Simulation summary

cubic V3Si
functional: PBEsol+DMFT
largest lasting moment of a d shell in the paramagnet: 0.286 μB
largest instantaneous moment of a d shell: 1.871 μB
mass enhancement of the quasiparticles: 1.293